(0001)-oriented β-Si3N4 covered by NH2 and NH species at respective areal densities of 6.0 and 6.0 per nm², etch step (*N)2Si(OH)2 + H2O(g) + H2O(g) → (*N)Si(OH)3 + *NH + H2O(g) (H2O breaking the Si-N back bond, with a second H2O as the proton's relay; once the site has reacted with 1 H2O; the site also has a dative bond to *NH2), lateral cell size: 1.50 nm²
functional: r2SCAN+rVV10
remark: this method missed its lab check on barriers; a higher saddle may lie on the way; a lower path may exist; includes the relief of any strain from the step before; other bonds change too
activation barrier (from an intermediate): 2.11 eV
transition-state energy (relative to the separated reactants): 0.78 eV
reverse barrier (from the adsorbed products): 2.74 eV

α-cristobalite SiO2(101) with 4.9 single silanols per nm², reaction O-Mn(EtCp)* + H2 → O-MnH* + EtCpH (co-reactant's ligand exchange; following O-H* + Mn(EtCp)2 → O-Mn(EtCp)* + EtCpH; the grafted Mn is bonded to one O and one OH of the surface), 1.63 nm² cell
functional: rev-vdW-DF2//r2SCAN+rVV10
remark: r2SCAN+rVV10 missed its lab check on barriers
activation barrier (from the adsorbed state): 1.04 eV
transition-state energy (relative to the separated reactants): 1.00 eV
reverse barrier (from the adsorbed products): 0.59 eV
overall barrier (largest rise from any state to a later one, desorption included): 1.26 eV

2×1-reconstructed Si(100) surface with each dimer atom capped by a single hydrogen atom, reaction Si-H* + Ge(NMe2)4 → Si-Ge(NMe2)3* + HNMe2 (ligand exchange on a hydrogen-ended surface), computational cell spanning 1.18 nm^2
functional: RPBE//r2SCAN+rVV10
remark: not checked against measurements
activation barrier (from the adsorbed state): 1.41 eV
transition-state energy (relative to the separated reactants): 1.96 eV
reverse barrier (from the adsorbed products): 1.66 eV
overall barrier (largest rise from any state to a later one, desorption included): 1.96 eV

clean Ge(111)-2×2 with adatoms, reaction Ge2H6(g) → Ge2H5* + H* (dissociative adsorption; Ge2H5 goes to the Ge adatom and H to the Ge rest atom) at an adatom and the nearest rest atom (bare Ge and bare Ge), 1.66 nm² cell
functional: r2SCAN+rVV10
remark: this method missed its lab check on barriers; a lower path may exist
activation barrier (from the adsorbed state): 0.94 eV
transition-state energy (relative to the separated reactants): 0.58 eV
reverse barrier: 1.76 eV
overall barrier (largest rise from any state to a later one): 0.94 eV